Simulation summary

Q: What does PBEsol on rescaled r²SCAN geometries give for the bound He–vacancy pair, with the vacancy on the Si site, in WSi2 (I4/mmm) (remark: not checked against measurements)?
A: The log10 of the vacancy concentration per host atom required to trap 50% of the He at 100 °C is -48.7, the log10 of the vacancy concentration per host atom required to trap 50% of the He at 400 °C is -27.2 and the log10 of the vacancy concentration per host atom required to trap 50% of the He at 800 °C is -17.3.

Q: What does PBEsol on rescaled r²SCAN geometries give for He trapped at a vacancy of Si in CoSi (P213) (remark: not checked against measurements)?
A: The log10 of the vacancy concentration per host atom required to trap 50% of the He at 100 °C is -51.0, the log10 of the vacancy concentration per host atom required to trap 50% of the He at 400 °C is -28.2 and the log10 of the vacancy concentration per host atom required to trap 50% of the He at 800 °C is -17.6.